We ran PET-OMat-S (machine-learned potential) on hexagonal Zn$_3$GaAl in P6$_3$mc (remark: without LO-TO splitting) and found that its highest-frequency Γ mode without LO–TO splitting is 219 cm-1.

We ran PBEsol on tetragonal Ba$_2$ZrGeO$_6$ in P4/mmm (remark: without LO-TO splitting) and found that its highest-frequency Γ mode without LO–TO splitting is 703 cm-1.

We ran PBEsol on tetragonal ordered Al$_2$Sn$_{0.5}$Si$_{0.5}$S in I$\bar{4}$ (remark: without LO-TO splitting) and found that its highest-frequency Γ mode without LO–TO splitting is 421 cm-1.

We ran PBEsol on monoclinic BeZn$_3$Te$_3$S in Cm (remark: without LO-TO splitting) and found that its highest-frequency Γ mode without LO–TO splitting is 502 cm-1.

When monoclinic Ca$_2$AlF$_8$ in C2/m (+1.5% shear strain between [100] and [010]) is calculated with PBEsol (remark: without LO-TO splitting), the highest-frequency Γ mode without LO–TO splitting is 604 cm-1.

We ran rVV10 on monoclinic Sn$_2$TaSe$_4$Te$_2$ in C2/m (+0.5% biaxial strain in the (001) plane) (remark: without LO-TO splitting) and found that its highest-frequency Γ mode without LO–TO splitting is 192 cm-1.

We ran HSE06 on MnP-type palladium monosilicide in Pnma (remark: without LO-TO splitting) and found that its highest-frequency Γ mode without LO–TO splitting is 391 cm-1.

We ran PBEsol on tetragonal TiRhAg$_2$Al$_8$ in P422 (remark: without LO-TO splitting) and found that its highest-frequency Γ mode without LO–TO splitting is 347 cm-1.